With LAK on r2SCAN geometries, we obtain for the nearest metal to an H on metal at interstitial H (charge -1) in reduced-density amorphous InGaZnO₄ (ρ = 4.75 g cm⁻³) (remark: such values missed their lab check; a learned potential made the glass; some sites aren't minima in HSE06; some sites include a lasting rearrangement of the glass; most sites probably have a lower form) a mean abs(C_Q) of ⁷¹Ga for 15 sites with Ga as that atom of 25.5 MHz, a ⁷¹Ga QCC magnitude (C_Q), min. of 15 sites where the metal is Ga of 13.9 MHz, a greatest absolute value of e²qQ/h (C_Q) for ⁷¹Ga among 15 such sites occupied by gallium of 37.1 MHz, a site-to-site variation (1σ) in the magnitude of the ⁷¹Ga nuclear quadrupole coupling constant C_Q among 15 gallium sites of 8.0 MHz, a size of the quadrupole coupling C_Q of ⁷¹Ga (mean over the 11 sites where it's bonded to 3 O and 1 H) of 26.1 MHz and a size of the quadrupole coupling C_Q of ⁷¹Ga (mean over the 4 sites where it's bonded to 4 O and 1 H) of 24.1 MHz.